Crystal, Symmetry, Case, Theory, Remark, Specific surface energy [J m⁻²]
Ir3Zn (100), "I4/mmm, #139", 9.6 Å thick film, vdW-DF3-opt2, doubtful: it includes the strain energy of another functional's geometry, 2.80
Fr2RbSb, P63/mmc, "(0001) surface, 18.0 Å film", mBEEF, doubtful: it includes the strain energy of another functional's geometry, 0.11
Nb8Mo, I4/mmm, "(100) surface, 9.8 Å film", r2SCAN+SOC, doubtful: it includes the strain energy of another functional's geometry, 2.49
CaScCuSe3 (010), "P21/m, #11", 7.7 Å thick film, r2SCAN, -, 0.74
Ru2Co2CuAl5 (110), "P4/mmm, #123", 4.2 Å thick film, PBEsol, -, 2.28
Sc7Co2Se2 (010), "Imm2, #44", 20.7 Å thick film, PBEsol, -, 1.91
RbK2I3 (10-10), "P-3m1, #164", 13.1 Å thick film, r2SCAN+rVV10+SOC, doubtful: it includes the strain energy of another functional's geometry, 0.35
W2CoPt (100), "I4/mmm, #139", 5.6 Å thick film, r2SCAN, -, 3.40
Ti2NbC (010), "C2/m, #12", 10.6 Å thick film, HISS, doubtful: it includes the strain energy of another functional's geometry, 2.84
Ti6IrCo, I4/mmm, "(100) surface, 10.6 Å film", PBEsol, -, 2.01
Ba2TaS2Se2 (100), "I4/mmm, #139", 4.8 Å thick film, HSE06, doubtful: it includes the strain energy of another functional's geometry, 0.45
Pb2Sn4S3Se3, P-3m1, "(10-10) surface, 7.2 Å film", BEEF-vdW, doubtful: it includes the strain energy of another functional's geometry, 0.28
RaPo3, P4/mbm, "(100) surface, 16.5 Å film", r2SCAN, -, 0.25
RbMo3Se3, P63/m, "(0001) surface, 8.9 Å film", SevenNet-l3i5 (machine-learned potential), -, 0.66
Sc3Se (001), "Cmcm, #63", 12.7 Å thick film, LDA, doubtful: it includes the strain energy of another functional's geometry, 1.64
Rb2PtAs2 (100), "Cmcm, #63", 9.9 Å thick film, PBEsol, -, 0.32